Compound & Theory & Remark & Result \\
\hline
TiSi2(001) (Fddd)/CuTe(001) (Pmmn) interface & r²SCAN+rVV10 & - & ideal work of separation (W_sep) 0.95 J m-2; minimum interfacial distance 2.80 Å; interfacial contact potential -0.93 eV \\
Zr3O(0001) (R-3c)/TiSi2(010) (Fddd) interface & r²SCAN+rVV10 & - & ideal work of separation (W_sep) 3.65 J m-2; minimum interfacial distance 2.59 Å; interfacial contact potential 0.04 eV \\
RuAl(100) (Pm-3m)/SrHfO3(010) (Pnma) interface & r²SCAN+rVV10 & this method failed a lab check: work of separation & ideal work of separation (W_sep) 2.97 J m-2 \\
Pt2Si(101) (I4/mmm)/Al2O3(100) (C2/m) interface & r²SCAN+rVV10 & this method failed a lab check: work of separation & ideal work of separation (W_sep) 0.60 J m-2 \\
Ti2GaN(10-11) (P6_3/mmc)/CaTe(100) (Fm-3m) interface & r²SCAN+rVV10 & this method failed a lab check: work of separation & ideal work of separation (W_sep) 0.90 J m-2 \\
GeSe(001) (Pnma)/GaP(110) (F-43m) interface & r²SCAN+rVV10 & - & ideal work of separation (W_sep) 0.62 J m-2; minimum interfacial distance 2.42 Å; interfacial dipole energy -0.62 eV \\
SrMg2N2(0001) (P-3m1)/Zn2SnO4(101) (Imma) [spinel (111)] interface & r²SCAN+rVV10 & - & ideal work of separation (W_sep) 2.06 J m-2; minimum interfacial distance 1.84 Å; interfacial dipole energy 0.24 eV \\
Ti5Si3(10-10) (P6_3/mcm)/BN(110) (F-43m) interface & r²SCAN+rVV10 & this method failed a lab check: work of separation & ideal work of separation (W_sep) 3.08 J m-2 \\
Pmn21 Cu2MgSiS4(010) on R-3m RbHoSe2(0001) & r²SCAN+rVV10 & - & ideal work of separation (W_sep) 0.20 J m-2; minimum interfacial distance 3.37 Å; interfacial dipole energy 1.27 eV \\
WC(10-10) (P-6m2)/HfSiS(001) (P4/nmm) interface & r²SCAN+rVV10 & - & ideal work of separation (W_sep) 0.58 J m-2; minimum interfacial distance 1.82 Å; interfacial contact potential 0.87 eV \\
Pt(001) on ZrO2(101) (tetragonal zirconia structure) & r²SCAN+rVV10 & this method failed a lab check: a work of adhesion's change between two substrates & separation work 1.39 J m-2; work of adhesion W_ad (at most 2γ_metal) 1.39 J m-2; contact angle θ 116 deg \\
CuZn(110)/Ta-terminated tungsten carbide-type TaN(10−12) interface & r²SCAN+rVV10 & - & separation work 3.40 J m-2; work of adhesion W_ad (at most 2γ_metal) 3.23 J m-2; contact angle θ 0 deg; equilibrium interface separation d_eq 1.78 Å \\
Dy2O3(110) (Ia-3)/CdF2(110) (Fm-3m) interface & r²SCAN+rVV10 & - & ideal work of separation (W_sep) 2.30 J m-2; minimum interfacial distance 2.15 Å; interfacial dipole energy -0.69 eV \\
Ba3Nb2O8(01-12) (R-3m)/Ca2SnO4(010) (Pbam) interface & r²SCAN+rVV10 & - & ideal work of separation (W_sep) 1.45 J m-2; minimum interfacial distance 2.05 Å; interfacial dipole energy -1.50 eV \\
Au(111)/LaGaO3(120) interface & r²SCAN+rVV10 & this method failed a lab check: a work of adhesion's change between two substrates & separation work 0.82 J m-2; work of adhesion W_ad (at most 2γ_metal) 0.82 J m-2; contact angle θ 109 deg \\
MnPt(001) (P4/mmm)/LiTl(100) (Pm-3m) interface & r²SCAN+rVV10 & - & ideal work of separation (W_sep) 2.64 J m-2; minimum interfacial distance 2.48 Å; interfacial contact potential 2.27 eV \\